Compound & Symmetry & Theory & Remark & Result \\
\hline
hexagonal Be₄AlHC₂O & P6₃mc & DFT-r2SCAN & - & V/N 9 A^3/atom \\
monoclinic Cu₂TiO₃ (13-1) & C2/m & DFT-r2SCAN & perhaps lowered by a distortion & γ_surf 0.3 J/m^2 \\
monoclinic Y₃NiO₆ & P2₁/c & r2SCAN+U & - & ΔEf -3.2 eV atom⁻¹ \\
orthorhombic RuNF₂ & Pmma & r2SCAN+rVV10 & - & magnetic moment per atom 0.0 μB/atom \\